{"compound": "Ga6Te3Se2S", "system": "nanosheet", "method": "PBE+D3(BJ)", "remark": "doubtful: it includes the strain energy of another functional's geometry", "mixing energy relative to isostructural Ga2TeSe and Ga2TeS sheets [meV atom⁻¹]": -1.812}